When P21/m ZrTe3(101) on P21/c HfO2(111), fit 2 is calculated with r2SCAN+rVV10 (remark: this method failed a lab check: work of separation), the W_sep is 0.403 J m-2.